Calculated properties

Within r2SCAN + spin-orbit coupling, holes in K₄PbF₆ in #167 (remark: The holes are so heavy that they may hop rather than move in bands, which the calculation assumes) is found to have an absolute Seebeck coefficient S(T = 300 K) at doping level N = 1e+18 cm⁻³ of 746 μV/K, an absolute Seebeck coefficient S(T = 300 K) at doping level N = 1e+19 cm⁻³ of 548 μV/K, an absolute Seebeck coefficient S(T = 300 K) at doping level N = 1e+20 cm⁻³ of 351 μV/K and an absolute Seebeck coefficient S(T = 300 K) at doping level N = 1e+21 cm⁻³ of 164 μV/K.
Holes in Bi₃ScO₆ in #148 was studied in r2SCAN + spin-orbit coupling, where its absolute Seebeck coefficient S(T = 300 K) at doping level N = 1e+18 cm⁻³ equals 642 μV/K, its absolute Seebeck coefficient S(T = 300 K) at doping level N = 1e+19 cm⁻³ equals 445 μV/K, its absolute Seebeck coefficient S(T = 300 K) at doping level N = 1e+20 cm⁻³ equals 251 μV/K and its absolute Seebeck coefficient S(T = 300 K) at doping level N = 1e+21 cm⁻³ equals 83 μV/K.
Holes in Ta₂Co₂AlSb in #122 was studied in r2SCAN + spin-orbit coupling (remark: The undoped crystal's own electrons and holes change the coefficient by 10 μV/K or more up to 10¹⁹ per cm³ at 900 K, and the second set's often at heavier doping and lower temperature too. Those values hang on the gap, and on giving electrons and holes the same relaxation time. HSE06 gives these bands a gap of 1.31 eV), where its absolute Seebeck coefficient S(T = 300 K) at doping level N = 1e+18 cm⁻³ equals 541 μV/K, its absolute Seebeck coefficient S(T = 300 K) at doping level N = 1e+19 cm⁻³ equals 346 μV/K, its absolute Seebeck coefficient S(T = 300 K) at doping level N = 1e+20 cm⁻³ equals 179 μV/K and its absolute Seebeck coefficient S(T = 300 K) at doping level N = 1e+21 cm⁻³ equals 108 μV/K.
Within r2SCAN + spin-orbit coupling, negative charge carriers (e⁻) in In₂Sn₃S₇ in #11 (remark: The undoped crystal's own electrons and holes change the coefficient by 10 μV/K or more up to 10¹⁸ per cm³ at 600 K and up to 10¹⁹ at 900 K, and the second set's often at heavier doping and lower temperature too. Those values hang on the gap, and on giving electrons and holes the same relaxation time. r2SCAN usually makes a gap too narrow. HSE06 gives these bands a gap of 1.02 eV) is found to have an absolute Seebeck coefficient S(T = 300 K) at doping level N = 1e+18 cm⁻³ of -539 μV/K, an absolute Seebeck coefficient S(T = 300 K) at doping level N = 1e+19 cm⁻³ of -342 μV/K, an absolute Seebeck coefficient S(T = 300 K) at doping level N = 1e+20 cm⁻³ of -160 μV/K and an absolute Seebeck coefficient S(T = 300 K) at doping level N = 1e+21 cm⁻³ of -41 μV/K.